Calculated properties

With PBEsol, we obtain for orthorhombic TiCrH (space group Amm2, #38) a cell parameter a of 3.995 Å, a b-axis length of 3.172 Å, a lattice parameter c of 4.611 Å, a density ρ of 5.733 g/cc, a nearest-neighbor distance averaged over all atoms of 1.824 Å and a minimum nearest-neighbour distance of 1.696 Å.
Calculations on tetragonal HfZrO4 (space group P-4m2, #115) with PBEsol yield a cell parameter a of 3.576 Å and a lattice parameter c of 5.172 Å.
Calculations on trigonal PtPdNi2Si2 (space group P3m1, #156) with LDA yield a cell parameter a of 3.853 Å, a lattice parameter c of 5.970 Å, a density ρ of 10.28 g/cc, a nearest-neighbor distance averaged over all atoms of 2.301 Å and a minimum nearest-neighbour distance of 2.194 Å.
Calculations on monoclinic NiFe (space group P2/m, #10) with PBE yield a cell parameter a of 4.392 Å, a b-axis length of 2.514 Å, a lattice parameter c of 8.332 Å, a density ρ of 8.392 g/cc, a nearest-neighbor distance averaged over all atoms of 2.493 Å and a lattice angle β of the conventional cell of 99.75 degrees. Experiment gives NiFe (tetrataenite, P4/mmm) a density of 8.275 g/cm³ (calculated from cell).